DFT results

Compound; Case; Theory; mag. moment on the NH2 (atomic spheres, 6.23 fs) [μ_B]; mag. moment on the NH2 (atomic spheres, 14.63 fs) [μ_B]; mag. moment on the NH2 (atomic spheres, 24.56 fs) [μ_B]; mag. moment on the NH2 (atomic spheres, 39.56 fs) [μ_B]; mag. moment on the NH2 (atomic spheres, 58.04 fs) [μ_B]
rearranged form of α-cristobalite SiO2(101) with NH2; recoil ejection of NH2 from the surface, T = 0 K, supercell area 1.63 nm², one trajectory following a 6.516 eV outward normal recoil of the whole NH2 species, with its N atom 0.89 Å deeper than the topmost atom and 1 N–Si bond to the surface; r2SCAN molecular dynamics; 0.00; 0.00; 0.40; 0.56; 0.59